DFT results

Calculations on KPdF<sub>3</sub> (space group #167) with Exact exchange alone, on PBE+U's orbitals yield a nearest-neighbor magnetic coupling J<sub>1</sub> (exact exchange only, positive = antiferromagnetic) of -28.55 meV.